First-principles data

formula; space group; case; theory; result
AlTiN; P3̄m1; -; r2SCAN; "ρ_calc 4.20 g/cm3; decomposition energy ΔEd (compound minus competing phases) 292 meV/atom; cohesive energy of the solid 5.47 eV per atom; N(EF) 0.39 per eV per atom"
FeZrO₄; P2/c; -; r2SCAN+U; atomic volume 10.5 Å^3/atom
Be₃B₂C; Pnma; -; r2SCAN; incompressibility 158 GPa
CsBaBi; Pnma; (011) slab; r2SCAN+rVV10; specific surface energy 0.41 J/m2
Mn₃Au; P6₃/mmc; -; r2SCAN; incompressibility 101 GPa
Hf2Si3Bi2; P21/m; -; r2SCAN+rVV10; ΔEf -0.23 eV per atom
FeSeF₇; P2₁; -; r2SCAN+U+rVV10; "maximum local moment m_max 4.05 μB; saturation magnetisation μ_0M_s 0.00 T; energy by which FM order is favored over the best competing order -87 meV per magnetic atom"
Ca₂Gd₂O₅; P6₃/mmc; -; r2SCAN; ΔEf -3.36 eV per atom